Calculations on PtU (#63) with r²SCAN yield a free-carrier plasma frequency of 3.25 eV, an rms band velocity at the Fermi level of 2.91 ×10⁵ m/s, a ρ·λ of 15.1 ×10⁻¹⁶ Ω m², an ωp,min of 2.38 eV, a maximum plasma energy ħω_p of 3.91 eV and a ρλ product along the best axis of 10.7 ×10⁻¹⁶ Ω m².

Calculations on PuMn2Tl3Se6 (#12) with r2SCAN+rVV10 yield a dNN(Mn–Se) of 2.63 Å, a dNN(Pu–Se) of 2.82 Å and a dNN(Tl–Se) of 3.19 Å.

With r²SCAN, we obtain for Ti2Pd2Cu2InAl (P-4m2) a modulus of the copper nuclear quadrupole coupling e²Qq/h of 4.41 MHz, a highest Cu NQR frequency of 2.43 MHz, an EFG tensor eigenvalue Vzz for In of 1.05 ×10²¹ V/m², an EFG asymmetry parameter η at the In site of 0.00, a modulus of the indium nuclear quadrupole coupling e²Qq/h of 19.6 MHz and a highest In NQR frequency of 3.27 MHz.

Calculations on Rh2ZrSi2 (#11) with r²SCAN yield an elastic tensor component C44 of 93.1 GPa, an elastic tensor component C55 of 74.6 GPa, an elastic tensor component C66 of 57.3 GPa, an elastic tensor component C15 of 24.5 GPa, an elastic tensor component C25 of -14.8 GPa and an elastic tensor component C35 of 3.9 GPa.